{"compound": "KTl", "space_group": "P63/mmc", "system": "(11-20) surface, 10.7 Å film", "method": "LDA", "remark": "doubtful: it includes the strain energy of another functional's geometry", "surface formation energy [J/m²]": 0.35}
{"compound": "ordered In0.2Al0.8P0.6Sb0.4(11-20) slab", "space_group": "R3m", "system": "8.2 Å film", "method": "r2SCAN", "surface formation energy [J/m²]": 0.64}
{"compound": "MnBSi(010) slab", "space_group": "P21/m", "system": "5.7 Å film", "method": "r2SCAN", "remark": "doubtful", "surface formation energy [J/m²]": 2.17}
{"compound": "K4H3F(100) slab", "space_group": "I4/mmm", "system": "11.0 Å film", "method": "r2SCAN", "surface formation energy [J/m²]": 0.17}
{"compound": "Cu2GeSe2Te(100) slab", "space_group": "Imm2", "system": "8.1 Å film", "method": "PET-MAD-S 1.6 (machine-learned potential)", "surface formation energy [J/m²]": 0.36}
{"compound": "Be2Zn3SSe4(100) slab", "space_group": "I-4m2", "system": "5.7 Å film", "method": "HSE06", "surface formation energy [J/m²]": 0.43}
{"compound": "ordered Mg0.5Zn0.5S(001) slab", "space_group": "Pnma", "system": "20.6 Å film", "method": "r2SCAN+D3(BJ)-ATM", "surface formation energy [J/m²]": 0.71}
{"compound": "chromium diarsenide(010) slab", "space_group": "Cmc21", "system": "17.0 Å film", "method": "PBEsol", "surface formation energy [J/m²]": 1.11}
{"compound": "Ta3Ru2Al", "space_group": "P4/mmm", "system": "(110) surface, 8.4 Å film", "method": "r2SCAN+SOC", "remark": "doubtful: it includes the strain energy of another functional's geometry", "surface formation energy [J/m²]": 2.27}
{"compound": "HfZr4Ag", "space_group": "P4/mmm", "system": "(110) surface, 8.8 Å film", "method": "LDA", "remark": "doubtful: it includes the strain energy of another functional's geometry", "surface formation energy [J/m²]": 1.76}
{"compound": "RbAgInCl6(100) slab", "space_group": "C2", "system": "10.4 Å film", "method": "LDA", "remark": "doubtful: it includes the strain energy of another functional's geometry", "surface formation energy [J/m²]": 0.25}
{"compound": "padmaite (PdBiSe)", "system": "(001) surface, 12.8 Å film", "method": "r2SCAN+SOC", "remark": "doubtful: it includes the strain energy of another functional's geometry", "surface formation energy [J/m²]": 0.47}
{"compound": "K2AgNiBr6(10-10) slab", "space_group": "R-3", "system": "6.3 Å film", "method": "r2SCAN", "surface formation energy [J/m²]": 0.17}
{"compound": "dimanganese arsenide(110) slab", "space_group": "F-43m", "system": "3.9 Å film", "method": "PBEsol", "remark": "doubtful", "surface formation energy [J/m²]": 1.80}
{"compound": "ordered Cs0.5Rb0.5CdP(11-20) slab", "space_group": "P-3m1", "system": "11.0 Å film", "method": "PET-MAD-S 1.6 (machine-learned potential)", "surface formation energy [J/m²]": 0.46}
{"compound": "Ru2Co", "space_group": "P-6m2", "system": "(11-20) surface, 5.3 Å film", "method": "BLYP", "remark": "doubtful: it includes the strain energy of another functional's geometry", "surface formation energy [J/m²]": 2.36}
{"compound": "Fr4OCl2(100) slab", "space_group": "I4/mmm", "system": "14.5 Å film", "method": "PBEsol", "surface formation energy [J/m²]": 0.08}
{"compound": "Ag4CuIn", "space_group": "P3m1", "system": "(11-20) surface, 7.3 Å film", "method": "MACE-MPA-0 (machine-learned potential)", "surface formation energy [J/m²]": 0.53}
{"compound": "Hf5MnRh4", "space_group": "P4/mmm", "system": "(110) surface, 6.8 Å film", "method": "HSE06", "remark": "doubtful: it includes the strain energy of another functional's geometry", "surface formation energy [J/m²]": 1.50}
{"compound": "AuCoS2", "space_group": "P2/c", "system": "(010) surface, 13.2 Å film", "method": "LDA", "remark": "doubtful: it includes the strain energy of another functional's geometry", "surface formation energy [J/m²]": 0.96}
{"compound": "ZrAuCu(11-20) slab", "space_group": "P-6m2", "system": "13.4 Å film", "method": "r2SCAN+SOC", "remark": "doubtful: it includes the strain energy of another functional's geometry", "surface formation energy [J/m²]": 1.98}
{"compound": "bismuth(10-11) slab", "space_group": "P63/mmc", "system": "7.7 Å film", "method": "PBEsol+D3(BJ)", "remark": "doubtful: it includes the strain energy of another functional's geometry", "surface formation energy [J/m²]": 0.72, "expt.": "Bi (phase not stated): mean surface energy = 0.55 J/m² (523 K, approximate value)"}
{"compound": "BaLaNO(100) slab", "space_group": "Pca21", "system": "11.1 Å film", "method": "optB88-vdW", "remark": "doubtful: it includes the strain energy of another functional's geometry", "surface formation energy [J/m²]": 0.86}
{"compound": "Rb2AgNbSe4(100) slab", "space_group": "Fddd", "system": "6.0 Å film", "method": "PET-OMat-S (machine-learned potential)", "surface formation energy [J/m²]": 0.67}
{"compound": "V7W2Mo2(001) slab", "space_group": "C2/m", "system": "11.4 Å film", "method": "optPBE-vdW", "remark": "doubtful: it includes the strain energy of another functional's geometry", "surface formation energy [J/m²]": 2.92}
{"compound": "Mn3Co(110) slab", "space_group": "P4/mmm", "system": "5.9 Å film", "method": "SevenNet-l3i5 (machine-learned potential)", "surface formation energy [J/m²]": 2.26}
{"compound": "iron trialuminide(001) slab", "space_group": "P42/mnm", "system": "15.7 Å film", "method": "MS2", "remark": "doubtful: it includes the strain energy of another functional's geometry", "surface formation energy [J/m²]": 2.30}
{"compound": "NaBC(11-20) slab", "space_group": "P63/mmc", "system": "8.4 Å film", "method": "HSE06", "surface formation energy [J/m²]": 1.45}
{"compound": "HfZrSn", "space_group": "P4/nmm", "system": "(100) surface, 4.1 Å film", "method": "N12", "surface formation energy [J/m²]": 1.86}
{"compound": "In5AsSb4", "space_group": "R-3m", "system": "(11-20) surface, 4.2 Å film", "method": "PBEsol", "surface formation energy [J/m²]": 0.38}
{"compound": "TiSe", "space_group": "Pnma", "system": "(110) surface, 4.5 Å film", "method": "PET-OMat-S (machine-learned potential)", "surface formation energy [J/m²]": 0.92}
{"compound": "CoCu4Al5(100) slab", "space_group": "C2/m", "system": "10.0 Å film", "method": "HSE06", "remark": "doubtful: it includes the strain energy of another functional's geometry", "surface formation energy [J/m²]": 1.64}